1. Ge5C (Imm2, orthorhombic): HSE06 density of states N(E) averaged over approximately EF ± 0.2 eV 0.021 states/eV per atom
2. ordered YCuGe0.5Sn0.5 (P3m1, trigonal): PBEsol density of states N(E) averaged over approximately EF ± 0.2 eV 0.171 states/eV per atom, isotropic shear modulus μ (Hill approximation) 59.85 GPa, Hill-averaged Young's modulus 147.9 GPa, elastic stiffness coefficient c11 181.0 GPa, elastic stiffness coefficient c12 69.33 GPa, elastic stiffness coefficient c13 56.68 GPa